Simulation summary

## Ir10VNb (C2/m)
r²SCAN results
ΔEf: -0.37 eV atom⁻¹

## TiLa2N2S2 (I4/mmm)
SCAN+rVV10 results
volume per atom: 17.4 Å³ per atom

## wurtzite zinc(II) sulfide
DD-r2SCANH results
theoretical min. direct gap: 3.800 eV
experiment: band gap 3.91 eV (2H, 2 K, gap at Gamma)

## ZrWS4 (Cmm2)
HSE06+D3(BJ) results
DOS within ~0.2 eV of EF: 0.235 states/eV per atom

## Sn2Ge2C3 (R3m)
r²SCAN results
volume per atom: 16.6 Å³ per atom

## C16H4Cl4N4 (P-1), at 0.5 GPa
HSE06+D3 results
longest Cl bond length in the first coordination shell: 1.703 Å
relative change in volume ΔV/V0: -4.401 %

## P2O2Te (I4/mmm)
HSE06 results
min. optical phonon freq. at Γ (imag. as negative): -473.2 1/cm

## Al6WTi (C2/m), -1% uniaxial strain along [100]
MACE-MPA-0 (machine-learned potential) results
elastic strain energy: 1.248 meV per atom
uniaxial stress σ (positive in tension): -2.681 GPa

## Mg2Hg2S3Se (Cmm2)
GGA-PBEsol results
bulk elastic modulus: 56 GPa

## CdAu4Ca5 (P4/mmm)
GGA-PBEsol results
ΔEf: -0.67 eV atom⁻¹

## SbNO (I2_12_12_1), -3% uniaxial strain along [001]
r2SCANh results
theoretical bandgap: 2.39 eV

## Ga2SeS (P-6m2)
PET-OMAD-S+D3(BJ) (machine-learned potential) results
ΔEf: -0.62 eV atom⁻¹